Calculated properties

hexagonal Zr2NiSi3 in No. 194 by HSE06 → electronic DOS in a window of about ±0.4 eV centered on the Fermi energy 0.278 states/eV per atom, Voigt–Reuss–Hill shear modulus 107.1 GPa, E_VRH 265.7 GPa, elastic stiffness coefficient c11 313.4 GPa, elastic stiffness coefficient c12 97.38 GPa, elastic stiffness coefficient c13 85.65 GPa
orthorhombic In4AlP4Sb in No. 44 by r2SCAN → density ρ 4.638 g/cm³, average nearest-neighbour interatomic distance 2.542 Å, cell length a 4.201 Å, length of lattice vector b 4.202 Å, unit-cell edge length c 29.68 Å, average Al-site bond length (4 nearest neighbors) 2.428 Å
triclinic SnPbCd2Br4I4 in No. 2, under biaxial strain of +2.25% in the (100) plane, other dimensions fixed by HSE06 → calculated E_g 2.9 eV
rhombohedral LiNdSe2 in No. 166 by MS1 → hole conductivity effective mass (directional harmonic mean) 0.776 m₀, largest local magnetic moment (spin contribution) 2.651 μB